compound	symmetry	case	functional	heat of solution of palladium on the niobium sublattice [eV]	solution energy of Pd on the Nb site at saturation [eV]	Pd_Nb defect relaxation volume ΔV_rel [Å^3]	E_b(Pd_Nb–vacancy) [eV]
Nb2C	P-3m1	dilute Pd solute	DFT (r2SCAN)	1.70	2.23	-2.7	1.31